Simulation summary

## MoTa8(101) surface (space group I4/mmm, tetragonal), d_slab = 12.3 Å
SG4 results
remark: doubtful: it includes the strain energy of another functional's geometry
surface energy: 3.0 J/m²

## Bi2Li3Sm (space group P-3m1, trigonal)
r²SCAN results
net magnetic moment: 0.9 μB per atom